First-principles data

[HSE06+D3] C18H22Al2O4Se2 in P-1: d_max from Se to its first coordination shell = 1.911 Å
[HSE06] HgZnSe2 in Cm, +1.5% uniaxial strain along [11-20]: d_max from Se to its first coordination shell = 2.651 Å, average lateral strain = -0.473 %
[r²SCAN+D3(BJ)] HfSn4S8Se2 in C2/m, ε_biax = +1.5% in the (001) plane: d_max from Se to its first coordination shell = 2.696 Å, perpendicular strain ε⊥ along the (001) normal = -1.480 %
[r2SCAN] Ge7Se6Te in C2/m, at 3 GPa: d_max from Se to its first coordination shell = 2.831 Å, volumetric strain = -4.545 %
[r2SCAN] Cd8Mg2SeSTe8 in P1, at 3 GPa: d_max from Se to its first coordination shell = 2.659 Å, volumetric strain = -5.989 %
[r2SCAN] β-digallium triselenide in Cc, uniaxially strained by +2% along [001]: d_max from Se to its first coordination shell = 2.480 Å, average lateral strain = -0.459 %
[r²SCAN+D3(BJ)] C2N2Se3 in Pnma, at 2 GPa: d_max from Se to its first coordination shell = 2.347 Å, volumetric strain = -10.30 %
[r2SCAN] orthorhombic bismuth triselenide, uniaxially strained by +1.5% along [010]: d_max from Se to its first coordination shell = 3.222 Å, average lateral strain = -0.496 %